Calculated properties

| Formula | System | Theory | Remark | Standard Gibbs energy difference (products − reactants) at 25 °C [kJ mol⁻¹] |
|---|---|---|---|---|
| aqueous conversion of [Ti(SO4)(H2O)5]⁺ (octahedral, doublet, ligand bound by 1 sulfuryl O) to [Ti(SO4)(H2O)4]⁺ (octahedral, doublet, ligand bound by 2 sulfuryl O) | balanced by liquid water; ligand, in any protonation state: sulfate | ωB97M-V/SMD//B3LYP-D4 with no outer waters | not checked against measurements | 11.4 |
| aqueous conversion of [Ce(C2O4)(H2O)7]⁺ (capped square antiprismatic, doublet, ligand bound by 2 carboxyl O) to [Ce(C2O4)(H2O)6]⁺ (dodecahedral, doublet, ligand bound by 2 carboxyl O) | balanced by liquid water; ligand, in any protonation state: oxalate | PBE0-D3(BJ)/SMD//B3LYP-D4 with no outer waters | not checked against measurements | -6.7 |
| aqueous conversion of [In(C6H18N4)(H2O)2]³⁺ (distorted octahedral, singlet, ligand bound by 4 amine N) to [In(C6H19N4)(OH)(H2O)2]³⁺ (octahedral, singlet, ligand bound by 3 amine N, protonated at amine N) | balanced by liquid water; ligand, in any protonation state: triethylenetetramine | LC-ωPBE-D3(BJ)/SMD//B3LYP-D4 with no outer waters | not checked against measurements | 12.6 |
| aqueous conversion of [Pb(C2H7O7P2)(H2O)4]⁺ (distorted pentagonal pyramidal, singlet, ligand bound by 2 phosphoryl O, protonated at alcohol O and phosphoryl O ×3) to [Pb(C2H7O7P2)(H2O)2]⁺ (seesaw, singlet, ligand bound by 2 phosphoryl O, protonated at alcohol O and phosphoryl O ×3) | balanced by liquid water; ligand, in any protonation state: 1-hydroxyethane-1,1-diphosphonate | r2SCAN-D4/SMD//B3LYP-D4 with no outer waters | not checked against measurements | -3.9 |